DFT results

r²SCAN gives rhombohedral Sc4RuCu2Zn in R-3m a V/N of 17 Å³ per atom.

r²SCAN+rVV10 gives Sb3Te2S8 in C2/m a V/N of 27 Å³ per atom.

r²SCAN predicts that orthorhombic Nb2W3Mo in Cmmm has a V/N of 16 Å³ per atom.

r²SCAN gives monoclinic AgZnGaAl2 in P21/m a V/N of 17 Å³ per atom.